| Crystal | System | Theory | Remark | (+/0) thermodynamic transition level above the valence band edge [eV] | Shift per unit pressure of the (+1/0) defect level measured from the valence band edge, ET − EV [meV/GPa] | ∂(E_CBM − ε(+1/0))/∂P [meV/GPa] |
|---|---|---|---|---|---|---|
| monoclinic hafnium oxide | complex of an Al-on-Hf substitution and the Cu interstitial, energetically preferred configuration in each charge state | r²SCAN | not checked against measurements | 2.11 | 3 | 2 |